DFT results

Crystal, Symmetry, Method, Calculated smallest vertical QP gap minus fundamental QP gap (G₀W₀ without e–h interaction) [eV]
K2HfS3, C2/c, G0W0@r²SCAN, 0.10
Nb2Cd3Cs2S9, P1, G0W0@r²SCAN, 0.00
rhombohedral YOF, R-3m, G0W0@r²SCAN, 0.00
Cs2O2, Immm, G0W0@r²SCAN, 0.05
K2Mo4O13, P-1, G0W0@r²SCAN, 0.05
Sr2Cs3Cl7, I4/mmm, G0W0@r²SCAN, 0.12
BeLiPO4, Pna21, G0W0@r²SCAN, 0.08
AlNa3As2, Ibam, G0W0@r²SCAN, 0.13
MgK2GeS4, I-42m, G0W0@r²SCAN, 0.00
Na3TaTe4, P-43m, G0W0@r²SCAN, 0.20
Cs2HgZnF6, Fm-3m, G0W0@r²SCAN, 0.00
LaNb3O6, R32, G0W0@r²SCAN, 0.61